Within optB88-vdW//r²SCAN+rVV10, Hf(NO3)4 adsorbed on a full inhibitor layer of aniline (bound by aniline → C6H6N* + ½ H2; 2.0 per nm²), less one molecule per cell, on clean tungsten (110) surface (simulation cell cross-section 1.48 nm²) (remark: not checked against measurements; the adsorbed precursor is ionized, so this holds only at about one per cell) is found to have a molecular adsorption energy (negative if bound) of -1.03 eV.
Within r²SCAN+rVV10, (cyclopentadienyl)trimethoxohafnium adsorbed on a full inhibitor layer of aniline (bound by aniline → C6H6N* + ½ H2; 1.9 per nm²), less one molecule per cell, on clean ruthenium (0001) surface (simulation cell cross-section 1.57 nm²) (remark: not checked against measurements) is found to have a molecular adsorption energy (negative if bound) of -1.94 eV.
Ethanol adsorbed on a-Al₂O₃ (7.2 OH/nm²) (simulation cell cross-section 1.11 nm²) was studied in HSE06-D3(BJ)//r²SCAN+rVV10 (remark: not checked against measurements; one patch of a glass that a learned potential made; the slab has a lower form), where its molecular adsorption energy (negative if bound) equals -1.09 eV.
Within r²SCAN+rVV10, HfCl4 adsorbed on a full inhibitor layer of (dimethylamino)trimethylsilane (bound by SiMe3(NMe2) + H* → SiC3H9* + C2H7N; 2.0 per nm²) on β-Si3N4(0001) with 6.0 OH and 6.0 NH per nm² (1.50 nm² cell) (remark: not checked against measurements; the slab has a lower form) is found to have a molecular adsorption energy (negative if bound) of -0.35 eV.
Within optB88-vdW//r²SCAN+rVV10, trichloro(cyclopentadienyl)hafnium adsorbed on a full inhibitor layer of bis(dimethylamino)dimethylsilane (bound by SiMe2(NMe2)2 + H* → SiC4H12N* + C2H7N; 2.1 per nm²), less one molecule per cell, on amorphous SiO2 with 4.1 OH per nm² (1.45 nm² cell) (remark: not checked against measurements; one patch of a glass that a learned potential made; the reference layer relaxed to a lower form; the slab has a lower form) is found to have a molecular adsorption energy (negative if bound) of -0.94 eV.
Within ωB97M-V//r²SCAN+rVV10, tetrakis(dimethylamido)hafnium adsorbed on a full inhibitor layer of aniline (bound by aniline + OH* → C6H6N* + H2O; 4.2 per nm²) on a-HfO₂ (6.7 OH/nm²) (simulation cell cross-section 1.19 nm²) (remark: not checked against measurements; one patch of a glass that a learned potential made) is found to have a molecular adsorption energy (negative if bound) of -0.82 eV.
Within optB88-vdW//r²SCAN+rVV10, tricarbonyl(trimethylenemethane)ruthenium adsorbed on a full inhibitor layer of CF3COOH (bound by CF3COOH → C2O2F3* + ½ H2; 6.1 per nm²) on clean copper (111) surface (simulation cell cross-section 1.48 nm²) (remark: not checked against measurements) is found to have a molecular adsorption energy (negative if bound) of -0.44 eV.
Within optB88-vdW//r²SCAN+rVV10, MoCl5 adsorbed on a full inhibitor layer of butyltrihydroxysilane (bound by Si(nBu)(OH)3 → SiC4H11O3* + ½ H2; 5.6 per nm²) on bare TiN(100) (1.78 nm² cell) (remark: not checked against measurements; its electronic state is in doubt; the adsorbed precursor is ionized, so this holds only at about one per cell) is found to have a molecular adsorption energy (negative if bound) of -0.95 eV.